Within PBEsol on r2SCAN+rVV10 geometries, a polar o-phase (Pca21) HfO₂ (010) film with 6 layers of metal ions and vacuum on both sides (polar axis c, 2×1 cell, bare, doped with 1 Ti for Hf per 53 Å² cell, dopants in the outermost cation layer at the face with the higher vacuum level before doping) (remark: the same calculation in r2SCAN+rVV10 missed its lab check) is found to have a segregation energy from the film's middle (negative if favorable) of -0.748 eV per Ti.